Calculated properties

harmonic transition-state theory on optB88-vdW//rev-vdW-DF2 run on the reaction CH2C(O)CC(CH)O* → CH2C(O)CCO* + CH* on Ir(211) precovered with 3.7 O per nm², 1.09 nm² cell (remark: the same calculation in rev-vdW-DF2 missed its lab check on clean surfaces' barriers) finished: log10 of the rate constant of the forward reaction in s⁻¹ at 200 °C = 0.3, log10 of the rate constant of the forward reaction in s⁻¹ at 300 °C = 2.9, log10 of the rate constant of the forward reaction in s⁻¹ at 400 °C = 4.6, log10(k_rev/s⁻¹) at 300 °C, per site at unit coverages = 1.1
harmonic transition-state theory on RPBE//rev-vdW-DF2 run on elementary step BH3* + F* ⟶ BH2* + HF* on F-precovered Rh(111) at 11.9 F per nm², A = 1.01 nm² (remark: only an estimate, as no saddle converged) finished: log10 of the forward reaction rate per site in s⁻¹ at unit coverages and 200 °C = 10.2, log10 of the forward reaction rate per site in s⁻¹ at unit coverages and 300 °C = 10.7, log10 of the forward reaction rate per site in s⁻¹ at unit coverages and 400 °C = 11.1
harmonic transition-state theory on RPBE//rev-vdW-DF2 run on the reaction acac* + HCOOH* → Hacac* + HCOO* on Cu(111), Hacac: acetylacetone (enol), acac: acetylacetonate (remark: no saddle, as the path falls straight to the products) finished: log10 of the forward reaction rate per site in s⁻¹ at unit coverages and 200 °C = 4.2, log10 of the forward reaction rate per site in s⁻¹ at unit coverages and 300 °C = 5.3, log10 of the forward reaction rate per site in s⁻¹ at unit coverages and 400 °C = 6.0, log10(k_rev/s⁻¹) at 300 °C, per site at unit coverages = 0.3
harmonic transition-state theory on RPBE//rev-vdW-DF2 run on reaction Ru(dmbd)(CO)2* → Ru(dmbd)(CO)* + CO* on Al/Ru-terminated RuAl(110), dmbd: 2,3-dimethylbutadiene finished: log10 of the rate constant of the forward reaction in s⁻¹ at 200 °C = 11.5, log10 of the rate constant of the forward reaction in s⁻¹ at 300 °C = 11.8, log10 of the rate constant of the forward reaction in s⁻¹ at 400 °C = 12.1, log10(k_rev/s⁻¹) at 300 °C, per site at unit coverages = 4.9